Computed values

crystal; space group; case; functional; remark; ionization potential [eV]
InGeTe3; P-31m; sheet, 2 layers; rVV10; -; 5.3
indium aluminum phosphide In2Al3P5; R3m; (11-20) surface, 6.0 Å thick film; PBEsol; -; 5.5
ZrSnS4; -; neutral Sn-on-Zr antisite in a sheet, 36-atom cell; HSE06; -; 7.3
KIrSe2; R-3m; (11-20) surface, 9.7 Å film; PBEsol; -; 3.6
α-Li2O(110) surface; -; 11.3 Å thick film; PBEsol; -; 4.9
K2HSBr; P21/m; (010) surface, 7.2 Å film; mBEEF; -; 5.2
Sr-Sn compound Sr2Sn; Pnma; (001) surface, 20.0 Å thick film; HSEsol; -; 2.6
Cd2ZnS2Te(11-20) surface; P3m1; 6.2 Å thick film; vdW-DF2; -; 5.8
molybdenum rhenium sulfide MoReS4; Cm; 2D slab, 2 monolayers; HSE06+D3(BJ); doubtful; 5.2
In7GaSe5S3; Pm; 2D slab, 2 monolayers; rVV10; doubtful; 5.7
Mg2ZrO4; C2/m; (010) surface, 6.6 Å film; optB86b-vdW; -; 5.4
InSbSTe2; Pm; 2D slab, 2 monolayers; r2SCAN+D3(BJ)-ATM+SOC; doubtful; 5.5
KLiO; Cmce; (001) surface, 12.8 Å film; GAM; -; 4.2
Po3Bi2; R-3m; 2D slab, 2 monolayers; HSEsol; -; 5.0
tin sulfide SnS2; -; Sb incorporated on the S sublattice (SbS) in a sheet, 1 in every 24 substituted; HSEsol; doubtful; 6.4
SnAt2; -; sheet; SOGGA; -; 5.5
CsIF(110) surface; I4/mmm; 12.3 Å thick film; PBEsol+D3; -; 4.9
Li2PbO3; C2/c; (010) surface, 13.9 Å film; HSEsol; -; 6.4
Rb2NaZrOF5; I4mm; (100) surface, 9.2 Å film; HSE06; -; 7.3
zirconium molybdenum oxide ZrMoO4; Cmmm; (100) surface, 13.4 Å thick film; HSE06; -; 5.3
indium bismuth sulfide InBiS; -; Te incorporated on the S sublattice (TeS) in a sheet, 1 in every 12 substituted; HISS; -; 5.4
Sc4S5Se(010) surface; C2/m; 3.7 Å thick film; N12-SX; -; 6.6
Ca2LaSbO6(001) surface; P21/c; 8.2 Å thick film; HSE06; doubtful: the cells may differ in a second way, such as a distortion that only some of them made, so their differences needn't come from the stated change; 5.6
stannite-type Cu2CdSiTe4(100) surface; -; 12.2 Å thick film; PBEsol; -; 5.2